First-principles data

compound & space group & system & method & atomic volume [Å³/atom] \\
\hline
NiO2 & P63mc, #186 & +0.75% (0001) biaxial strain & HSE06+D3 & 10.1 \\
V3TaRu2 & P4/mmm & - & PET-OMAD-S (machine-learned potential) & 13.8 \\